DFT results

[r2SCAN+rVV10] Ge2H6 on clean Cu(111), coverage 1.14 × 10¹⁴ cm⁻², molecular state (remark: partly dissociated, with a bond stretched by over 18%; at best metastable, as a reacted form is lower in r2SCAN+rVV10): shortest bond from adsorbate Ge to surface Cu = 2.38 Å, shortest bond from adsorbate H to surface Cu = 1.68 Å, largest Δr(Ge–Ge) upon adsorption = 0.599 Å, largest Δr(Ge–H) upon adsorption = 0.188 Å